Simulation summary

When the Si recoil in cubic ordered Si<sub>0.5</sub>Ge<sub>0.5</sub> (space group F-43m) (bonded to 4 Ge, 144-atom cell at 0 K, kicked along [-1 0.15 0.55], 46° from pointing at a bonded neighbour, on a line that passes 1.1 Å from the Ge atom 4.5 Å ahead, one trajectory after a recoil of 29.7 eV) is calculated with r²SCAN molecular dynamics, the time of the highest potential energy is 130.4 fs, the distance of the struck atom from its site (at the highest potential energy) is 2.42 Å, the closest Ge-Ge approach in the cell is 2.08 Å, the closest Ge-Si approach in the cell is 1.54 Å and the closest Si-Si approach in the cell is 1.92 Å.

We ran DFT (r2SCAN) on an O atom (bonded to 2 Ga and 1 Zn; 3.97 Å from the defect) at interstitial H (charge -1; as a hydroxyl; nearest metals Zn at 2.7 Å, Ga at 2.7 Å, Ga at 2.9 Å, In at 2.9 Å and Ga at 3.2 Å) in amorphous In-Ga-Zn-O (In:Ga:Zn = 1:3:2) (remark: such values missed their lab check; a learned potential made the glass; metals trap two of the electrons, and in HSE06 such forms are almost never as stable as charge +1) and found that its quadrupole coupling C_Q of ¹⁷O is 4.65 MHz and its field-gradient asymmetry η is 0.65.